First-principles data

Compound & Symmetry & System & Method & Remark & Result & experiment \\
\hline
Sr3Fe2O5Br2 & I4/mmm & - & PBE+D3(BJ) & not the ground state & net magnetic moment 0.65 μB per atom & - \\
Ge1 O8 Si1 Sn2 & #47 & -0.5% (001) biaxial strain & PET-OMat-S+D3(BJ) (machine-learned potential) & - & volume 10.6 Å³ per atom & - \\
Hf$_2$ZrVS$_8$ (hafnium zirconium vanadium sulfide) & #164 & - & DFT-LDA & doubtful: it includes the strain energy of another functional's geometry & formation energy -1.47 eV per atom & - \\
α-AlF3 & R-3c & at 8 GPa & DFT (PBE) & doubtful & hole mass (harmonic mean over directions) 3.538 m_e & - \\
Ge1 Si1 Ta1 & #153 & - & r2SCAN meta-GGA & - & density of states within about 0.2 eV of the Fermi level 0.329 states/eV per atom & - \\
SrLaFe2O6 & P4/mmm & no spin & DFT (PBE) & - & density of states within about 0.2 eV of the Fermi level 1.493 states/eV per atom; energy relative to the ferromagnetic start 977.3 meV per Fe atom & - \\
TiVSnS$_6$ (titanium vanadium tin sulfide) & - & 2D sheet, isotropic in-plane strain of +2% & DFT (PBEsol) & - & calculated band gap 0.00 eV & - \\
Hf5NbC4 & P-3m1 & - & DFT (PBEsol) & - & formation energy -0.73 eV per atom & - \\
AlBi2FeO6 & R3 & at 20 GPa & DFT (PBEsol) & - & density of states within about 0.2 eV of the Fermi level 0.441 states/eV per atom; spin polarisation near the Fermi level -99.96 %; largest spin moment on one atom 0.844 μB & - \\
OsRuAs$_4$ (osmium ruthenium arsenide) & #10 & uniaxial strain ε = +1.5% along [001] & GW (G0W0 from PBE) & - & calculated smallest direct gap 1.163 eV & - \\
InGaAlP3 & P3m1 & -0.75% uniaxial strain along [1-100] & PET-OMAD-S (machine-learned potential) & - & energy relative to the unstrained cell 0.390 meV/atom; uniaxial stress, positive in tension -0.745 GPa & - \\
51R-silicon carbide & - & under uniaxial strain of +1.5% in the [0001] direction, other dimensions fixed & r2SCAN meta-GGA & - & calculated band gap 2.30 eV & unstrained SiC (6H, P63mc): band gap 2.86 eV (300 K) \\
Ca-Hf-Ag-Hg compound CaHfAg$_7$Hg$_3$ & #6 & - & DFT (PBE) & - & density of states within about 0.4 eV of the Fermi level 0.429 states/eV per atom & - \\
hexagonal close-packed sodium & - & - & r2SCAN+D3(BJ) & - & density of states within about 0.2 eV of the Fermi level 0.445 states/eV per atom; mean Fermi velocity 11.03 10⁵ m/s & - \\
cubic strontium fluoride & #225 & - & DFT (PBEsol) & - & static dielectric constant 7.3 & static permittivity 6.3 (fluorite, 200 K) \\
Mo & P63/mmc & at 6 GPa & DFT (PBEsol) & - & density of states within about 0.2 eV of the Fermi level 1.248 states/eV per atom; mean Fermi velocity 5.314 10⁵ m/s & - \\
In2GaAlSb4 & Pmm2 & -1.5% uniaxial strain along [010] & r2SCAN meta-GGA & - & volume 31.8 Å³ per atom & - \\
HfSi3C2Ge2 & P3m1 & - & rev-vdW-DF2 & - & lattice constant a 3.166 Å; lattice constant c 14.25 Å; density 5.801 g/cm³; mean distance to the nearest neighbour 2.081 Å & - \\
BaPb3 & Pm-3m & - & SCAN & - & density of states within about 0.4 eV of the Fermi level 0.437 states/eV per atom & - \\
Ru-Cu-Al compound Ru$_3$Cu$_3$Al$_2$ & #166 & - & DFT (PBE) & - & density of states within about 0.2 eV of the Fermi level 0.721 states/eV per atom & - \\
Pb2 S1 Se1 & #123 & +2.4% (001) biaxial strain & DFT (PBE) & - & energy relative to the unstrained cell 11.86 meV/atom; mean in-plane stress, positive in tension 2.635 GPa & - \\
ZrTi$_3$O$_8$ (zirconium titanium oxide) & #21 & uniaxial strain ε = +3% along [001] & revPBE & - & calculated band gap 2.23 eV & - \\
Zr2GeSiO8 & P3 & - & SevenNet-l3i5 (machine-learned potential) & - & formation energy -2.68 eV per atom & - \\
cubic rubidium zinc fluoride & - & [110], [001] shear strain component = +0.75% & DFT (PBE) & - & energy relative to the unstrained cell 0.098 meV/atom; shear stress 0.277 GPa & - \\